First-principles data

Ca2Ir (Fd-3m) was studied in r²SCAN+rVV10, where its magnetic moment per atom equals 0.00 μ_B/atom.

ordered W0.5Mo0.5O3 (Pmn2_1) was studied in r²SCAN+D4, where its magnetic moment per atom equals 0.00 μ_B/atom.

Mn2Co8Ir10B (P6_3/mmc) was studied in r2SCAN (remark: the magnetic order is undecided), where its magnetic moment per atom equals 0.00 μ_B/atom.

Within r²SCAN+rVV10, Ca3MoO6 (R-3) is found to have a magnetic moment per atom of 0.00 μ_B/atom.

Within r2SCAN, barium aluminum tantalate (Ba2AlTaO6) (P6_3/mmc) is found to have a magnetic moment per atom of 0.00 μ_B/atom.

Ag3Po2 (Pmma) was studied in r2SCAN, where its magnetic moment per atom equals 0.00 μ_B/atom.

Within r²SCAN+U, AlWO4 (P2_1/c) is found to have a magnetic moment per atom of 0.00 μ_B/atom.

ordered MgHf0.5Ti0.5O3 (R3) was studied in r²SCAN+U, where its magnetic moment per atom equals 0.00 μ_B/atom.

Within r2SCAN, MoAlSi (C2) is found to have a magnetic moment per atom of 0.00 μ_B/atom.

Within HSE06, ordered BaGe1.5Si0.5O5 (Pc) is found to have a magnetic moment per atom of 0.00 μ_B/atom.

Within r2SCAN, Sr2Pb5Cu2S8 (Cccm) is found to have a magnetic moment per atom of 0.00 μ_B/atom.

Ti2NbB4 (Imm2) was studied in r2SCAN, where its magnetic moment per atom equals 0.00 μ_B/atom.